First-principles data

formula  symmetry  case  lab value  method  remark  result
ScSbSeTe2  Cm  -  -  PBE+D3(BJ)  -  unit cell dimension a 13.80 Å; b 3.895 Å; unit cell dimension c 9.909 Å
MgZnF4  Cmmm  neutral magnesium-site vacancy, -2% biaxial strain in the (001) plane ({001} in the parent tetragonal cell), 24-atom supercell  -  PBE  -  average displacement of first-nearest-neighbor atoms away from the defect site 0.133 Å; largest host-atom relaxation distance 0.163 Å
AgGa2  P4/mmm  neutral H interstitial, 24-atom cell, Ga-rich  -  RPBE  doubtful: it includes the strain energy of another functional's geometry  E_f 0.99 eV
antimony trisulfide  P-3m1  isolated sheet, layer number N = 1  -  PBE+D3(BJ)  -  mean NN distance 2.706 Å; separation of the outermost nuclei along the surface normal 6.514 Å; unit cell dimension a 3.873 Å
lanthanum yttrium oxide  P-3m1  phosphorus replacing oxygen (next to 4 Y), on 1 of 18 sublattice sites  -  LDA  -  substitution energy 7.99 eV
ZnGeN2  R3m  (11-20) surface, 8.1 Å film  bulk ZnGeN2 (orthorhombic, Pna21): band gap 3.3 eV (direct)  HSE06  -  calculated direct band gap 1.292 eV
HfTi2C3  P-3m1  -  -  MACE-MPA-0 (machine-learned potential)  -  VRH shear modulus G 189.8 GPa; Hill-averaged Young's modulus 455.4 GPa; stiffness matrix element C11 488.6 GPa; stiffness matrix element C12 117.2 GPa; stiffness matrix element C13 140.7 GPa; stiffness matrix element C33 503.2 GPa
Sn2GeSe6  C2/m  isolated sheet, layer number N = 1  -  SevenNet-0+D3(BJ) (machine-learned potential)  -  cleavage energy Ecl 0.31 J m⁻²